First-principles data

At the DFT-r2SCAN level, Ca₂Pd₂Ge (space group Fdd2, orthorhombic) shows a D_calc of 5.68 g/cm^3, an E_compound − E_competing phases of -17 meV atom⁻¹, a cohesive energy of the solid of 4.07 eV/atom and a density of states at the Fermi level of 0.22 per eV per atom.
At the r²SCAN+rVV10 level, K2MnSe2 (space group Ibam) shows a D_calc of 3.30 g/cm^3, an E_compound − E_competing phases of -37 meV atom⁻¹ and a cohesive energy of the solid of 3.43 eV/atom.
According to r²SCAN+D4, MoSBr (space group F4̄3m, cubic) has a D_calc of 5.57 g/cm^3 and an E_compound − E_competing phases of -40 meV atom⁻¹.
According to DFT-r2SCAN, Mg2Cd3Pb4 (space group I4/mmm) has a D_calc of 8.69 g/cm^3, an E_compound − E_competing phases of 42 meV atom⁻¹, a cohesive energy of the solid of 2.01 eV/atom and a density of states at the Fermi level of 0.44 per eV per atom.
According to DFT-r2SCAN, Os2Ir4Be4Si5 (space group Fmmm) has a D_calc of 12.27 g/cm^3, an E_compound − E_competing phases of 196 meV atom⁻¹, a cohesive energy of the solid of 5.99 eV/atom and a density of states at the Fermi level of 0.38 per eV per atom.
According to DFT-PBE, Tl3BiCl6 (space group P42/mmc) has a D_calc of 5.10 g/cm^3, an E_compound − E_competing phases of -23 meV atom⁻¹ and a cohesive energy of the solid of 2.79 eV/atom.
At the DFT-r2SCAN level, LiZr2N3 (space group R-3m) shows a D_calc of 5.13 g/cm^3.
At the DFT-r2SCAN level, ilmenite-type MnTiO₃ shows a D_calc of 4.66 g/cm^3, an E_compound − E_competing phases of -34 meV atom⁻¹ and a cohesive energy of the solid of 6.11 eV/atom. When it is measured, the density is 4.54 g/cm³ (pyrophanite).
According to r²SCAN+rVV10, Cu₃O₄ (space group P2₁/c, monoclinic) has a D_calc of 6.09 g/cm^3, a cohesive energy of the solid of 4.11 eV/atom and a density of states at the Fermi level of 0.337 per eV per atom.
At the DFT-r2SCAN level, LuPdCd (space group P6̄2m, hexagonal) shows a D_calc of 10.59 g/cm^3, a cohesive energy of the solid of 3.86 eV/atom and a density of states at the Fermi level of 0.67 per eV per atom.
According to DFT-r2SCAN, CuF3 (space group R-3c) has a D_calc of 4.53 g/cm^3, an E_compound − E_competing phases of -160 meV atom⁻¹ and a cohesive energy of the solid of 3.30 eV/atom.
According to r²SCAN+U, Cs₂MnVF₆ (space group Fm3̄m, cubic) has a D_calc of 5.06 g/cm^3 and an E_compound − E_competing phases of 1 meV atom⁻¹.
According to DFT-r2SCAN, Zr₄Ag₃ (space group I4/mmm, tetragonal) has a D_calc of 7.92 g/cm^3, an E_compound − E_competing phases of 16 meV atom⁻¹, a cohesive energy of the solid of 4.58 eV/atom and a density of states at the Fermi level of 0.49 per eV per atom.
At the DFT-r2SCAN level, ScWRe (space group Imma, orthorhombic) shows a D_calc of 12.95 g/cm^3, an E_compound − E_competing phases of -4 meV atom⁻¹, a cohesive energy of the solid of 6.71 eV/atom and a density of states at the Fermi level of 0.55 per eV per atom.
According to DFT-r2SCAN, Ta3Nb4B2C6 (space group P-3m1) has a D_calc of 10.35 g/cm^3, an E_compound − E_competing phases of 23 meV atom⁻¹, a cohesive energy of the solid of 7.86 eV/atom and a density of states at the Fermi level of 0.36 per eV per atom.
At the DFT-r2SCAN level, Sc2TiVC4 (space group Pmmn) shows a D_calc of 4.49 g/cm^3, an E_compound − E_competing phases of 24 meV atom⁻¹, a cohesive energy of the solid of 6.68 eV/atom and a density of states at the Fermi level of 0.23 per eV per atom.